{"formula": "La6Se5", "sg": "C2/m", "xc": "r²SCAN+rVV10", "plasma frequency [eV]": 2.64, "√⟨v_F²⟩ [×10⁵ m/s]": 3.67, "electrical resistivity times electron MFP [×10⁻¹⁶ Ω m²]": 27.4, "lowest plasma frequency ω_p [eV]": 2.22, "Drude plasma energy (maximum over directions) [eV]": 2.98, "figure of merit ρλ along the optimal transport axis [×10⁻¹⁶ Ω m²]": 23.0}